Calculated properties

Ta6Nb5Rh [Immm] was studied in r²SCAN, where its states at the Fermi level per eV per atom of its element (Ta 5d) equals 0.75, its states at the Fermi level per eV per atom of its element (Nb 4d) equals 0.94 and its states at the Fermi level per eV per atom of its element (Rh 4d) equals 0.25.

Co2TaHf [Cmcm] was studied in r²SCAN, where its states at the Fermi level per eV per atom of its element (Hf 5d) equals 0.56, its states at the Fermi level per eV per atom of its element (Ta 5d) equals 0.92 and its states at the Fermi level per eV per atom of its element (Co 3d) equals 0.24.

CoNiAs [Amm2] was studied in r²SCAN, where its states at the Fermi level per eV per atom of its element (Co 3d) equals 0.53, its states at the Fermi level per eV per atom of its element (Ni 3d) equals 0.27, its states at the Fermi level per eV per atom of its element (As 4s) equals 0.027 and its states at the Fermi level per eV per atom of its element (As 4p) equals 0.15.

Fe2Si3 [P-3m1] was studied in r²SCAN, where its states at the Fermi level per eV per atom of its element (Fe 3d) equals 1.18 and its states at the Fermi level per eV per atom of its element (Si 3p) equals 0.14.

CuPt2Ca2 [Immm] was studied in r²SCAN, where its states at the Fermi level per eV per atom of its element (Ca 3d) equals 0.19, its states at the Fermi level per eV per atom of its element (Pt 5d) equals 0.19 and its states at the Fermi level per eV per atom of its element (Cu 3d) equals 0.13.

Sc4SbN2S [P-6m2] was studied in r²SCAN, where its states at the Fermi level per eV per atom of its element (Sc 3d) equals 0.84, its states at the Fermi level per eV per atom of its element (Sb 5s) equals 0.022, its states at the Fermi level per eV per atom of its element (Sb 5p) equals 0.54, its states at the Fermi level per eV per atom of its element (N 2p) equals 0.055 and its states at the Fermi level per eV per atom of its element (S 3p) equals 0.055.

GaMnCrMo [F-43m] was studied in r²SCAN, where its states at the Fermi level per eV per atom of its element (Mo 4d) equals 1.01, its states at the Fermi level per eV per atom of its element (Cr 3d) equals 0.96, its states at the Fermi level per eV per atom of its element (Mn 3d) equals 0.87, its states at the Fermi level per eV per atom of its element (Ga 4s) equals 0.031 and its states at the Fermi level per eV per atom of its element (Ga 4p) equals 0.39.

Ni2CuTe3 [P21/m] was studied in r2SCAN+rVV10, where its states at the Fermi level per eV per atom of its element (Cu 3d) equals 0.16, its states at the Fermi level per eV per atom of its element (Ni 3d) equals 0.64, its states at the Fermi level per eV per atom of its element (Te 5s) equals 0.015 and its states at the Fermi level per eV per atom of its element (Te 5p) equals 0.51.

Mn3YSr2O8 [P4/mmm] was studied in r2SCAN+U, where its states at the Fermi level per eV per atom of its element (Sr 4d) equals 0.002, its states at the Fermi level per eV per atom of its element (Y 4d) equals 0.010, its states at the Fermi level per eV per atom of its element (Mn 3d) equals 0.26 and its states at the Fermi level per eV per atom of its element (O 2p) equals 0.062.

EuNi9Ge4 [I4/mcm] was studied in r²SCAN, where its states at the Fermi level per eV per atom of its element (Eu 5d) equals 0.49, its states at the Fermi level per eV per atom of its element (Eu 4f) equals 0.91, its states at the Fermi level per eV per atom of its element (Ni 3d) equals 0.83, its states at the Fermi level per eV per atom of its element (Ge 4s) equals 0.059 and its states at the Fermi level per eV per atom of its element (Ge 4p) equals 0.42.

Within r²SCAN, Cu5MgLa12 [Immm] is found to have a states at the Fermi level per eV per atom of its element (La 5d) of 1.37, a states at the Fermi level per eV per atom of its element (La 4f) of 0.13 and a states at the Fermi level per eV per atom of its element (Cu 3d) of 0.15.

Within r²SCAN, Au6ScSi2 [P4/mmm] is found to have a states at the Fermi level per eV per atom of its element (Sc 3d) of 0.72, a states at the Fermi level per eV per atom of its element (Au 5d) of 0.083 and a states at the Fermi level per eV per atom of its element (Si 3p) of 0.20.

CuPd4Sc [Cmmm] was studied in r²SCAN, where its states at the Fermi level per eV per atom of its element (Sc 3d) equals 0.24, its states at the Fermi level per eV per atom of its element (Pd 4d) equals 0.19 and its states at the Fermi level per eV per atom of its element (Cu 3d) equals 0.087.

TiN [R3m] was studied in r²SCAN, where its states at the Fermi level per eV per atom of its element (Ti 3d) equals 0.31 and its states at the Fermi level per eV per atom of its element (N 2p) equals 0.030.

Within r²SCAN, SnMgSc [Pnma] is found to have a states at the Fermi level per eV per atom of its element (Sc 3d) of 1.25, a states at the Fermi level per eV per atom of its element (Sn 5s) of 0.011 and a states at the Fermi level per eV per atom of its element (Sn 5p) of 0.11.

Within r²SCAN, Sn2InPd2 [Pmmn] is found to have a states at the Fermi level per eV per atom of its element (Pd 4d) of 0.18, a states at the Fermi level per eV per atom of its element (In 5s) of 0.13, a states at the Fermi level per eV per atom of its element (In 5p) of 0.20, a states at the Fermi level per eV per atom of its element (Sn 5s) of 0.11 and a states at the Fermi level per eV per atom of its element (Sn 5p) of 0.27.

Zn4CuHf [P4/mmm] was studied in r²SCAN, where its states at the Fermi level per eV per atom of its element (Hf 5d) equals 1.05, its states at the Fermi level per eV per atom of its element (Cu 3d) equals 0.056 and its states at the Fermi level per eV per atom of its element (Zn 3d) equals 0.010.

Within r²SCAN, NiCaAs2 [I-4m2] is found to have a states at the Fermi level per eV per atom of its element (Ca 3d) of 0.25, a states at the Fermi level per eV per atom of its element (Ni 3d) of 0.66, a states at the Fermi level per eV per atom of its element (As 4s) of 0.034 and a states at the Fermi level per eV per atom of its element (As 4p) of 0.46.

Ga9Ni3Sc2 [C2/c] was studied in r²SCAN, where its states at the Fermi level per eV per atom of its element (Sc 3d) equals 1.15, its states at the Fermi level per eV per atom of its element (Ni 3d) equals 0.66, its states at the Fermi level per eV per atom of its element (Ga 4s) equals 0.089 and its states at the Fermi level per eV per atom of its element (Ga 4p) equals 0.20.

Within r²SCAN, PtPd3Mn [Cmcm] is found to have a states at the Fermi level per eV per atom of its element (Mn 3d) of 0.20, a states at the Fermi level per eV per atom of its element (Pd 4d) of 0.90 and a states at the Fermi level per eV per atom of its element (Pt 5d) of 1.29.

Pt3RhMg4 [P4/mmm] was studied in r²SCAN, where its states at the Fermi level per eV per atom of its element (Rh 4d) equals 0.32 and its states at the Fermi level per eV per atom of its element (Pt 5d) equals 0.25.

Within r²SCAN, U2Pt2In [P4/mbm] is found to have a states at the Fermi level per eV per atom of its element (U 6d) of 0.59, a states at the Fermi level per eV per atom of its element (U 5f) of 1.43, a states at the Fermi level per eV per atom of its element (Pt 5d) of 0.16, a states at the Fermi level per eV per atom of its element (In 5s) of 0.021 and a states at the Fermi level per eV per atom of its element (In 5p) of 0.36.

WNb15 [Cmmm] was studied in r²SCAN, where its states at the Fermi level per eV per atom of its element (Nb 4d) equals 1.13 and its states at the Fermi level per eV per atom of its element (W 5d) equals 0.75.

Ru6Mo2B [Fm-3m] was studied in r²SCAN, where its states at the Fermi level per eV per atom of its element (Mo 4d) equals 0.50, its states at the Fermi level per eV per atom of its element (Ru 4d) equals 0.52 and its states at the Fermi level per eV per atom of its element (B 2p) equals 0.076.

Au3Sr2 [R-3m] was studied in r²SCAN, where its states at the Fermi level per eV per atom of its element (Sr 4d) equals 0.56 and its states at the Fermi level per eV per atom of its element (Au 5d) equals 0.050.

Within r²SCAN, ZnPd5Mn2 [Pbam] is found to have a states at the Fermi level per eV per atom of its element (Mn 3d) of 0.16, a states at the Fermi level per eV per atom of its element (Pd 4d) of 0.12 and a states at the Fermi level per eV per atom of its element (Zn 3d) of 0.003.

Within r²SCAN, BaMnGe [P4/nmm] is found to have a states at the Fermi level per eV per atom of its element (Ba 5d) of 0.096, a states at the Fermi level per eV per atom of its element (Mn 3d) of 0.095, a states at the Fermi level per eV per atom of its element (Ge 4s) of 0.001 and a states at the Fermi level per eV per atom of its element (Ge 4p) of 0.094.

Sn3CuY2 [Fmmm] was studied in r²SCAN, where its states at the Fermi level per eV per atom of its element (Y 4d) equals 0.62, its states at the Fermi level per eV per atom of its element (Cu 3d) equals 0.060, its states at the Fermi level per eV per atom of its element (Sn 5s) equals 0.022 and its states at the Fermi level per eV per atom of its element (Sn 5p) equals 0.14.

Within r²SCAN, NiGe14Si17 [Pm] is found to have a states at the Fermi level per eV per atom of its element (Ni 3d) of 0.40, a states at the Fermi level per eV per atom of its element (Ge 4s) of 0.008, a states at the Fermi level per eV per atom of its element (Ge 4p) of 0.049 and a states at the Fermi level per eV per atom of its element (Si 3p) of 0.042.

Zr5Ru4Au [P4/mmm] was studied in r²SCAN, where its states at the Fermi level per eV per atom of its element (Zr 4d) equals 0.48, its states at the Fermi level per eV per atom of its element (Ru 4d) equals 0.22 and its states at the Fermi level per eV per atom of its element (Au 5d) equals 0.11.

PaKS2 [R-3m] was studied in r2SCAN+rVV10, where its states at the Fermi level per eV per atom of its element (Pa 6d) equals 0.48, its states at the Fermi level per eV per atom of its element (Pa 5f) equals 1.43 and its states at the Fermi level per eV per atom of its element (S 3p) equals 0.046.

Sn12Cu4Sr [Im-3] was studied in r²SCAN, where its states at the Fermi level per eV per atom of its element (Sr 4d) equals 0.22, its states at the Fermi level per eV per atom of its element (Cu 3d) equals 0.076, its states at the Fermi level per eV per atom of its element (Sn 5s) equals 0.066 and its states at the Fermi level per eV per atom of its element (Sn 5p) equals 0.43.